NiAl (space group Pm-3m), Si on Ni's site by RPBE (remark: not checked against measurements) → E_f − E_f,min for Si sites, Ni-rich limit bounded by zero native defect formation energy 2.58 eV, E_f − E_f,min for Si sites, Al-rich limit bounded by zero native defect formation energy 0.76 eV, formation energy relative to the most stable Si site, at the midpoint of the chemical potential range 1.67 eV
Ru2Al3 (space group I4/mmm), Si on Al's site, the 4e Al site by r²SCAN (remark: not checked against measurements) → E_f − E_f,min for Si sites, Ru-rich limit bounded by zero native defect formation energy 0.00 eV, E_f − E_f,min for Si sites, Al-rich limit bounded by zero native defect formation energy 0.00 eV, formation energy relative to the most stable Si site, at the midpoint of the chemical potential range 0.00 eV
TiAl3 (space group I4/mmm, #139), Si atom occupying an Al lattice site (SiAl), Al(4d) site in the D0_22 phase by PBEsol (remark: not checked against measurements) → E_f − E_f,min for Si sites, Al-rich limit bounded by zero native defect formation energy 0.05 eV, E_f − E_f,min for Si sites, Ti-rich limit bounded by zero native defect formation energy 0.05 eV, formation energy relative to the most stable Si site, at the midpoint of the chemical potential range 0.05 eV
AlCu (space group C2/m, #12), Si atom occupying an Al lattice site (SiAl), 4i Wyckoff site of Al, closest atom Cu at a distance of 2.43 Å, unit cell with β = 125° by RPBE (remark: not checked against measurements) → E_f − E_f,min for Si sites, Cu-rich limit bounded by zero native defect formation energy 0.10 eV, E_f − E_f,min for Si sites, Al-rich limit bounded by zero native defect formation energy 0.27 eV, formation energy relative to the most stable Si site, at the midpoint of the chemical potential range 0.10 eV